Computed values

BrOSc in Pmmn, sheet, 1L nanosheet by HSEsol -> CBM depth below vacuum 3.35 eV
CuO<sub>4</sub>S in P-42c, (101)-oriented surface, d<sub>slab</sub> = 3.9 Å by HSE06 -> CBM depth below vacuum 5.71 eV